DFT results

HfSnS4 (#156), +4.5% strain along the [1-100] axis, no transverse cell relaxation
functional: PET-OMat-S+D3(BJ) (machine-learned potential)
lowest zone-center optical phonon frequency (negative if imaginary): 15.57 cm⁻¹

B1 CaO, uniaxial strain ∥ [110]: +0.8%
functional: r²SCAN
lowest zone-center optical phonon frequency (negative if imaginary): 275.9 cm⁻¹
relative permittivity ε_r (electronic contribution, averaged over directions): 3.521
isotropically averaged refractive index n(λ → ∞): 1.876
experiment: unstrained CaO (Fm-3m): electronic permittivity = 3.28 (square of refractive index, labelled sodium D line); unstrained CaO (lime, cubic, Fm-3m): refractive index = 1.837 (at 589 nm)